Simulation summary

We ran r²SCAN on ScCoGa5 (space group P4/mmm) and found that its volume is 16 Å³ per atom.
When tetragonal Sr2ScTaO6 (space group I4/m) is calculated with r²SCAN, the volume is 13 Å³ per atom.
When cubic Rh3Sn (space group Pm-3m) is calculated with r²SCAN, the volume is 15 Å³ per atom.
When monoclinic AlBrCl (space group C2/m) is calculated with r²SCAN+rVV10, the volume is 29 Å³ per atom.